First-principles data

Formula, Symmetry, System, Method, Remark, "lg cd at thermal equilibrium, 400 °C, stoichiometric material, cd per lattice site", "log10 of the equilibrium defect site fraction (per lattice site) at 400 °C, 0.2 at.% Co excess", "log10 of the equilibrium defect site fraction (per lattice site) at 400 °C, 0.2 at.% Si excess"
Co1 Si1, No. 198, "Co interstitial, interstitial void site, not a split interstitial, lowest-energy configuration found", PBEsol + dilute-defect thermodynamics with r2SCAN vibrations, not checked against measurements; the vibrations' electronic state is unsure, -31.5, -28.0, -38.7